Computed values

HSE06 ΔSCF on r2SCAN geometries run on a-Ga-Zn-O (cation ratio Ga:Zn = 1:2), metal with a share of the trapped electrons at interstitial H (charge -1; with two electrons trapped on metals) (remark: not checked against measurements; a learned potential made the glass; some sites may ionize in a larger cell; some sites aren't minima in HSE06; most sites include a lasting rearrangement of the glass; most sites are probably less stable than at charge +1) finished: Ga 2p binding energy shift scatter (1σ, 18 sites where the selected atom is Ga) = 0.38 eV
r2SCAN ΔSCF run on a-Ga-Zn-O (cation ratio Ga:Zn = 1:5), metal atom (of those within 4 Å) whose 1s level changes most at an O vacancy (charge +2) (remark: not checked against measurements; a learned potential made the glass; some sites include a lasting rearrangement of the glass) finished: Ga 2p binding energy shift scatter (1σ, 4 sites where the selected atom is Ga) = 0.30 eV, Zn 2p binding energy shift scatter (1σ, 25 sites where the selected atom is Zn) = 0.41 eV